Computed values

intermetallic Ti5Sn4 (P6_3/mcm, No. 193) | r2SCAN | DOS at EF with SOC 0.47 per eV per atom
lanthanum platinum phosphide (LaPt2P2) (I4/mmm, No. 139) | r2SCAN | DOS at EF with SOC 0.17 per eV per atom | cohesive energy per atom with spin-orbit coupling (SOC) 5.31 eV atom⁻¹